First-principles data

formula & symmetry & case & method & remark & result \\
\hline
In4AsP3 & Amm2 & V_As[0], As-rich & r²SCAN+rVV10 & - & E_form 2.84 eV \\
Y2Mn2B2C & C2/m & (20-1) surface, ending in half a plane of C over Y & r²SCAN & - & displacement of surface carbon atoms away from the middle of the slab -0.31 angstrom \\
PrAgPb & P63mc & (0001) surface, ending in half a plane of Pr over Pb & r²SCAN & - & WF 2.60 eV \\
ZnTe & P63mc & Co_Zn, site 2b at 1/3 2/3 0.12 & r²SCAN+rVV10 with HSE06 band edges & further charges may be stable & ZPL (h⁺ capture at q = -1) 1.39 eV; Franck–Condon shift for hole capture at charge -1 0.16 eV; mean phonon energy E_ph for capture of a hole by the -1 charge state 18 meV; S (Huang–Rhys, lower bound) for h⁺ capture at q = -1 9.0; classical hole capture barrier from the configuration coordinate diagram (initial charge -1) 2.33 eV; E_em (radiative h⁺ capture, initial charge -1) 1.22 eV \\
monoclinic HfO2 & P21/c & Y on Hf's site next to interstitial F & PBE0 & Y_Hf–F_i(0) can rearrange into a lower defect; the host may rearrange around Y_Hf–F_i(0); Y_Hf–F_i can rearrange into a lower defect; F_i(+1) can rearrange into a lower defect; F_i can rearrange into a lower defect & complex binding energy for Y_Hf[1-] + F_i[1+] → (Y_Hf-F_i)[0] (> 0 is attractive) 0.82 eV \\
orthorhombic BaSi2 & - & (010) slab, Si termination above Ba2Si2 & r²SCAN & - & scalar surface stress ½ Tr f (positive if tensile) 0.1 N/m \\
Ga2SbP & I-42d & (101) surface, ending in Sb over Ga and, on the other side, ending in Ga over P & r²SCAN & - & mean specific surface energy 1.01 J/m²; tensile surface stress averaged over both faces and all in-plane directions 1.3 N/m \\
sinoite (Si2ON2) & - & V_O[0], O-rich & r²SCAN & - & unrelaxed E_form 6.60 eV; change in total magnetization 0.0 Bohr magnetons \\
La6MoO12 & R-3 & N on O's site, site 18f at 0.04 0.18 0.89 & HSE & - & (3+/2+) level relative to the valence band maximum 1.18 eV; (3+/2+) level's depth below the conduction band minimum 2.55 eV \\
Hg2Ge2AsP3 & C2 & (100) surface, ending in AsP over HgGe & r²SCAN & - & WF 5.37 eV \\
CsSmSiS4 & P212121 & Si on S's site, site 4a at 0.12 0.07 0.22 & r²SCAN+rVV10 with HSE06 band edges & 4f levels left out & (2+/1+) level relative to the valence band maximum 1.42 eV; (2+/1+) level's depth below the conduction band minimum 2.40 eV; (1+/0) level relative to the valence band maximum 1.81 eV; (1+/0) level's depth below the conduction band minimum 2.01 eV; (1-/2-) level relative to the valence band maximum 3.03 eV; (1-/2-) level's depth below the conduction band minimum 0.79 eV \\
NiRhTe4 & P2/m & - & r²SCAN+rVV10 & - & exfoliation energy per unit area 39.5 meV/Å^2; per-atom exfoliation energy 175 meV/atom; single-layer electronic density of states at the Fermi energy 0.33 per eV per atom; Φ_monolayer 5.02 eV; layer height h from lowest to highest nucleus 2.95 angstrom \\
BaMn2O3 & Immm & (010) slab, BaMn2O3 termination above BaMn2O3 & r²SCAN+U & - & scalar surface stress ½ Tr f (positive if tensile) 2.2 N/m \\
CaWO4 & I41/a & O vacancy & HSE & further charges may be stable & (2+/1+) level relative to the valence band maximum 2.48 eV; (2+/1+) level's depth below the conduction band minimum 3.20 eV; (1+/0) level relative to the valence band maximum 3.62 eV; (1+/0) level's depth below the conduction band minimum 2.06 eV \\
Bi2AlSe2BrCl4 & P-1 & (010) slab, half a plane of Br termination above Cl, from the bulk band edges & r²SCAN+rVV10 & - & E_vac − E_VBM 6.43 eV \\
skutterudite Co2Ge3S3 & - & F_S, site 18f at 0.02 0.84 0.83, in the growth that favours it most & r²SCAN with HSE06 band edges & further charges may be stable & formation energy with the Fermi level at midgap 1.76 eV \\